DFT results

## In-Ga-Zn oxide (amorphous, 5:1:6 metal atomic ratio), Zn atom (bonded to 4 O; 3.24 Å from the defect) at an O vacancy (charge 0; the missing O was bonded to 1 In and 2 Zn; nearest metals In at 1.3 Å, Zn at 1.7 Å, Zn at 2.7 Å, Zn at 2.8 Å and Zn at 3.2 Å)
r2SCAN results
remark: not checked against measurements; a learned potential made the glass; includes a lasting rearrangement of the glass; with the core hole its sign may differ
ΔEB(Zn 1s, initial state) with respect to the pristine-film Zn average: 0.54 eV
defect-induced initial-state shift in the Zn 1s binding energy of the same atom: 0.45 eV

## O vacancy capturing one H in amorphous In-Sc-O (In:Sc = 5:1), mean over sites, Fermi level at the conduction band minimum, against ½O2 and ½H2
HSE06 results
remark: a learned potential made the glass; not checked against measurements; some of its traps are shallow in r2SCAN, and may ionise in a larger cell; at some sites another trap is over 1 eV lower
E_f (q = -1): 4.86 eV

## bare monoclinic HfO2(001), Zn atom (bonded to 2 C, and to 2 O of the surface) of intact adsorbed ZnEt2, coverage 0.95 per nm²
r²SCAN on r²SCAN+rVV10 geometries results
remark: the surface is metastable, as it has a lower form
Zn Bader charge (ground state): 1.00 e
Bader charge of Zn with the core hole (hole charge included): 1.54 e
gain in QTAIM electron population of the adsorbate due to the core hole (exaggerates the charge transfer): 0.24

## amorphous indium-zinc oxide (2:1 In:Zn), O atom (bonded to 4 In; 3.90 Å from the defect) at interstitial H (charge -1; as H on metal; nearest metals In at 1.8 Å, Zn at 2.2 Å, Zn at 2.5 Å, In at 2.7 Å and In at 3.0 Å)
LAK on r²SCAN geometries results
remark: such values missed their lab check; a learned potential made the glass; usually not the lowest form at this charge; includes a lasting rearrangement of the glass
electric quadrupole coupling constant C_Q of the O-17 nucleus: 1.77 MHz

## Si(OH)₃–NHSi(CH₃)₃ + H2O (aqueous Si–N cleavage assisted by H₃PO₄, SiCN cluster model), 3 further explicit waters, etchant at 1 mol/L, associative path
ωB97M-V/SMD//B3LYP-D4 results
remark: this method missed its lab check; ωB97M-V's Si-N barriers are far below those from measured etch rates
gas-phase electronic component of the free-energy barrier at 25 °C: 26.0 kJ mol⁻¹
implicit-solvent correction to the activation free energy at 25 °C: 6.5 kJ mol⁻¹
zero-point component ΔE_ZPE of the Gibbs activation energy at 25 °C: -3.4 kJ mol⁻¹
thermal correction to ΔH‡ at 25 °C (ZPE not included): -1.6 kJ mol⁻¹
activation entropy term −TΔS‡ at 25 °C: 3.5 kJ mol⁻¹

## hydroxylated hexagonal La2O3(0001), with 10.0 OH per nm², band of the bend of OH bonded to three La (mixed with the antisymmetric La-O stretch of O bonded to Hf and three La; skeletal bend at La bonded to eight O; the 4th highest in wavenumber of 4 such; one mode per cell) at the reacting site before the step O-H* + O-HfCl3* → (O)2HfCl2* + HCl (earlier: HfCl4 binds at O-H and loses Cl as HCl), 1.2 nm² cell
r²SCAN+rVV10 results
remark: such values missed their lab check in r2SCAN+rVV10; one of several forms of this termination; less sure, as it couples to atoms that were held
harmonic frequency: 423 cm⁻¹

## InAs (F-43m) with F on 3.12% of the As sites (5.6×10²⁰ cm⁻³), periodic array of neutral dopants, at the undoped r2SCAN+rVV10 lattice, site symmetry mm2, no spin-orbit coupling
TASK on r²SCAN geometries results
remark: not checked against measurements
calculated undoped host band gap: 0.674 eV

## β-Si3N4(0001) with 6.0 NH2 and 6.0 NH per nm², band of the antisymmetric Si-N stretch of N bonded to Hf and three Si (mixed with the Si-N stretch of NH bonded to Hf and Si; the lower in wavenumber of 2 such; one mode per cell) at the reacting site after the step N-Hf(NH2)(NMe2)2* + NH3 → N-Hf(NH2)2(NMe2)* + HNMe2 (earlier: Hf(NMe2)4 binds at N-H and loses NMe2 as HNMe2, then NH3 replaces the grafted group's NMe2 with NH2, releasing HNMe2), 1.5 nm² cell
rev-vdW-DF2 results
remark: not checked against measurements; the product may have lower forms
infrared band strength per cell for out-of-plane polarisation: 34 km/mol

## nucleophilic attack by F⁻(aq) on the SiON model cluster Si(OH)₃-OSi(NH₂)₃ with rupture of the Si–O bond, 3 further explicit waters, etchant at 1 mol/L, associative path
ωB97M-V/SMD//B3LYP-D4 results
remark: this method missed its lab check
ΔE_elec of the reactant complex vs. separated reactants: -70.0 kJ mol⁻¹
ΔE_elec of TS1 (Si-F formation) vs. separated reactants: -39.3 kJ mol⁻¹
relative electronic energy of the adduct intermediate (separated reactants set to zero): -52.5 kJ mol⁻¹
electronic energy of the second transition state (Si–O bond breaking) with respect to the isolated reactants: -23.2 kJ mol⁻¹
relative electronic energy of the product complex (separated reactants set to zero): -53.1 kJ mol⁻¹

## Rh(CH₂CHCH₂)₂(CH₂CHCH) adsorbed on the Rh (100) facet
rev-vdW-DF2 results
remark: this method missed its lab check; a bond is so stretched that an adsorbate may be little more than its pieces; some starts fell apart, so it may be short-lived
formation energy, ΔE_form, using solid Rh, CH₄ gas and H₂ gas as references: 6.26 eV

## Pd_Mo substitutional defect in amorphous Mo₂C, mean over sites
RPBE on r²SCAN geometries results
remark: not checked against measurements; a learned potential made the glass; some hops end in hardly any well; sites were chosen for an easy hop of the host's atom
migration energy for exchange with a neighbouring Mo vacancy: 0.42 eV
vacancy-mechanism activation energy referenced to Mo self-diffusion, ΔEm − Eb with Eb positive for attraction: -0.91 eV

## product complex of the gas-phase ligand exchange Rh(hfac)(CO)2 + SiH2I2 → RhI(CO)2 + SiH2IOC(CF3)(CHC(CF3)(O)), singlet; hfac: hexafluoroacetylacetonate
ωB97X-D3(BJ) results
Rh-O internuclear distance for the bond broken in going from reactants to products: 4.30 Å
bond order (Mayer) of the Rh–O bond broken on going from reactants to products: 0.00
Si-I internuclear distance for the bond broken in going from reactants to products: 3.18 Å
bond order (Mayer) of the Si–I bond broken on going from reactants to products: 0.27
r_Rh–I (bond formed during the reaction): 2.63 Å
Mayer bond order of the Rh–I bond formed in the reaction: 0.65